Calculated properties

With HSE06-D3(BJ)//r2SCAN+rVV10, we obtain for the reaction Al* + 3 F* + Ga(NMe2)3(g) → Al vacancy + AlF2(NMe2)(g) + GaF(NMe2)2(g) at a top Al atom (originally bonded to 5 F) on α-phase AlF₃(112̄0) (1.39 nm² cell) (remark: r2SCAN+rVV10 missed its lab check on which materials etch) a net reaction energy per atom removed of 4.06 eV. Calculations on the reaction Al* + 3 F* + 3 SiBr4(g) → Al vacancy + AlBr3(g) + 3 SiFBr3(g) at a top Al atom (originally bonded to 2 O and 2 F) on amorphous Al₂O₃ film surface carrying 7.2 fluorine atoms per nm² (1.11 nm² cell) with ωB97M-V//r2SCAN+rVV10 (remark: r2SCAN+rVV10 missed its lab check on which materials etch; one patch of a glass that a learned potential made; the surface is metastable, as it has a lower form) yield a net reaction energy per atom removed of 2.21 eV. With RPBE//r2SCAN+rVV10, we obtain for the reaction Zr* + 4 F* + 3 SiI4(g) → Zr vacancy + ZrFI3(g) + 3 SiFI3(g) at a top Zr atom (originally bonded to 6 F) on ZrF₄ (β polymorph), (100) surface (1.54 nm² cell) (remark: r2SCAN+rVV10 missed its lab check on which materials etch) a net reaction energy per atom removed of 0.27 eV.